Calculated properties

We ran PET-OMat-S (machine-learned potential) on wurtzite aluminum monophosphide (P6<sub>3</sub>mc) and found that its Voigt–Reuss–Hill shear modulus is 46.36 GPa, its VRH-averaged elastic modulus E is 117.3 GPa, its C11 is 150.8 GPa, its C12 is 59.34 GPa, its C13 is 39.02 GPa and its C33 is 171.6 GPa.
When Mo (Im-3m) is calculated with PBEsol, the density of states within about 0.4 eV of the Fermi energy is 0.648 states/eV per atom.
When PtIrPd<sub>2</sub>Ge<sub>2</sub>Si<sub>2</sub> (Pm) is calculated with WC (remark: doubtful: it includes the strain energy of another functional's geometry), the formation energy per atom is -0.57 eV/atom.
We ran HSE06@PBE on a (001)-oriented surface of zirconium orthogermanate (ZrGeO<sub>4</sub>) (I4<sub>1</sub>/a) (5.3 Å thick film) and found that its calculated smallest valence-to-conduction band gap at the same k-point is 5.819 eV.